RbK4AgO2Te (P4/mmm) by AM05 → ΔH_mix relative to Rb5AgO2Te (P4/mmm) and K5AgO2Te (P4/mmm) 0.454 meV atom⁻¹